## AlFe5Zr4 (P4/mmm, No. 123)
r2SCAN results
resistivity–mean free path product along the worst axis: 75.6 ×10⁻¹⁶ Ω m²
spin polarization P of the electric current: 10 %